First-principles data

Q: What does PBEsol give for carbon-site yttrium in 3C-silicon carbide in F-43m (charge +3, Y relaxed off the site) (remark: from a small supercell, whose images affect the defect strongly)?
A: The d(Y–Si) for the 2 closest Si neighboring Y or its starting site is 2.46 Å, the longitudinal force constant between Y and each of the 2 nearest Si atoms neighboring it or its starting site is 13.1 eV/Å², the d(Y–C) for the 4 closest C neighboring Y or its starting site is 2.51 Å, the longitudinal force constant between Y and each of the 4 nearest C atoms neighboring it or its starting site is 2.6 eV/Å², the distance r(Y–Si) to the 3rd–4th nearest Si (counting atoms neighbouring Y or its initial position) is 2.78 Å and the longitudinal spring constant between yttrium and its 3rd through 4th nearest silicon atoms among the neighbors of its relaxed and initial positions is 6.2 eV/Å².